When Ba2ScP2 (Ibam, #72) is calculated with r²SCAN+rVV10, the ratio of absorption cross-section to particle volume for a small sphere suspended in water at wavelengths of 400 to 700 nm is 7.4 μm²/μm³ and the ratio of absorption cross-section to particle volume for a small sphere suspended in water at wavelengths of 700 to 1350 nm is 11 μm²/μm³.

When Ca3Rh2Zn3 (Cmcm, #63) is calculated with DFT (r2SCAN), the ratio of absorption cross-section to particle volume for a small sphere suspended in water at wavelengths of 400 to 700 nm is 23 μm²/μm³ and the ratio of absorption cross-section to particle volume for a small sphere suspended in water at wavelengths of 700 to 1350 nm is 6.2 μm²/μm³.

We ran DFT (r2SCAN) on Sr2NiRhGa4 (Amm2, #38) and found that its ratio of absorption cross-section to particle volume for a small sphere suspended in water at wavelengths of 400 to 700 nm is 27 μm²/μm³ and its ratio of absorption cross-section to particle volume for a small sphere suspended in water at wavelengths of 700 to 1350 nm is 5.6 μm²/μm³.

When Ti3PtGa2 (P4/mmm, #123) is calculated with DFT (r2SCAN), the ratio of absorption cross-section to particle volume for a small sphere suspended in water at wavelengths of 400 to 700 nm is 13 μm²/μm³ and the ratio of absorption cross-section to particle volume for a small sphere suspended in water at wavelengths of 700 to 1350 nm is 4.7 μm²/μm³.

We ran DFT (r2SCAN) on Ta2Nb2C3 (C2/m, #12) and found that its ratio of absorption cross-section to particle volume for a small sphere suspended in water at wavelengths of 400 to 700 nm is 11 μm²/μm³ and its ratio of absorption cross-section to particle volume for a small sphere suspended in water at wavelengths of 700 to 1350 nm is 4.7 μm²/μm³.

We ran DFT (r2SCAN) on La2Rh4SnAs3 (P-4m2, #115) and found that its ratio of absorption cross-section to particle volume for a small sphere suspended in water at wavelengths of 400 to 700 nm is 18 μm²/μm³ and its ratio of absorption cross-section to particle volume for a small sphere suspended in water at wavelengths of 700 to 1350 nm is 6.6 μm²/μm³.

We ran r²SCAN+rVV10 on CsTlSb (P-1, #2) and found that its ratio of absorption cross-section to particle volume for a small sphere suspended in water at wavelengths of 400 to 700 nm is 7.5 μm²/μm³ and its ratio of absorption cross-section to particle volume for a small sphere suspended in water at wavelengths of 700 to 1350 nm is 3.5 μm²/μm³.

We ran DFT (r2SCAN) on AgIn5O8 (F-43m) and found that its ratio of absorption cross-section to particle volume for a small sphere suspended in water at wavelengths of 400 to 700 nm is 1.7 μm²/μm³ and its ratio of absorption cross-section to particle volume for a small sphere suspended in water at wavelengths of 700 to 1350 nm is 1.9 μm²/μm³.